| Formula | Symmetry | System | Theory | Remark | E_vac − E_VBM (HSE06) [eV] | HSE06 electron affinity [eV] |
|---|---|---|---|---|---|---|
| Sn₄CaTe₅ (110) | #139 | against: InP | HSE06, as a correction to r2SCAN+rVV10 | about 0.8 eV more on a face of like energy | 4.05 | 3.50 |
| ilmenite-type MnZnO₃ (011̄2) | - | - | HSE06, as a correction to r2SCAN+rVV10 | - | 7.47 | 4.09 |